Simulation summary

Task: estimate the one-shot HSE06 on r2SCAN+rVV10 orbitals and geometries result for a free-standing (100) film of 6 cation layers cut from polar orthorhombic (Pca21) HfO2 (polar axis c, 1×2 cell, bare, doped with 1 Al for Hf and 1 interstitial H per 51 Å² cell, dopants in the second cation layer) (remark: not checked against measurements; includes a lasting rearrangement of the host).
Answer: energy of solution of aluminum from corundum and H2O, forming monoclinic HfO2 -0.301 eV per Al

Task: estimate the r2SCAN on r2SCAN+rVV10 geometries result for a free-standing (100) slab of polar orthorhombic (Pca21) ZrO2 with 6 cation layers (polar axis c, 1×2 cell, bare, doped with 1 Al for Zr and 1 interstitial H per 51 Å² cell, dopants in the outermost cation layer) (remark: not checked against measurements; the doped film is only metastable).
Answer: energy of solution of aluminum from corundum and H2O, forming monoclinic ZrO2 -1.014 eV per Al and ΔE_vac(doped) − ΔE_vac(undoped) with ΔE_vac taken as dopant-side face minus far face 0.00 eV